{"formula": "HfV3Ga2N2", "sg": "P3m1, trigonal", "xc": "DFT (PBEsol)", "volume [Å³/atom]": 12}